Simulation summary

monoclinic bismuth disulfide (BiS2) (C2/m), (001) surface plane, 22.0 Å film | DFT (PBE) | mean distance to the nearest neighbour 2.430 Å | distance between the film's outermost nuclei 22.17 Å | shortest distance between two atoms 2.079 Å
LuNbO4 (P2/c) | r2SCAN meta-GGA | calculated band gap 3.8 eV
BiSbSTe2 (R3m), sheet, 2 layers | HSE06@PBE | calculated smallest direct gap 0.713 eV
rhombohedral bismuth(III) telluride (Bi2Te3) (R-3m), nanosheet, 1 layer | DFT-LDA | electron affinity 4.6 eV; vs experiment: Bi2Te3 (R-3m): electron affinity = 5.2 eV
MoB2, (11-20) film, about 11 Å thick, with Nb for the outermost Mo | DFT (PBEsol) | work function 4.8 eV
monoclinic Y3In2Al2GaN8 (Cm) | HSE06@PBE | calculated widest gap near the Fermi level 2.451 eV | calculated gap between filled and empty levels 2.451 eV
hexagonal Ge3C (P63mc), (10-10) surface plane, 15.6 Å film | r2SCAN+rVV10 | density of states within about 0.2 eV of the Fermi level 0.178 states/eV per atom
Si5GeN8 (Cc), B substituting for Si (site 2 of 5), 1 in 10 | r2SCAN meta-GGA | net spin moment of the cell 1 μB | largest spin moment on one atom 0.354 μB
orthorhombic TaNb3O8 (Cmmm) | MACE-MPA-0 (machine-learned potential) | volume 12 Å³ per atom
trigonal GaAlN2 (P3m1), point defect Al_Ga^0, 36-atom cell, from the pure elements | DFT (PBEsol) (remark: doubtful: it includes the strain energy of another functional's geometry) | formation energy -1.9 eV
tetragonal IrCuAl4 (I422) | PET-MAD-S 1.6 (machine-learned potential) | volume 15 Å³ per atom
tetragonal CuSnO2 (P4mm), point defect Au_Cu, 1 in 8 | PBE+D3(BJ) | substitution energy 1.4 eV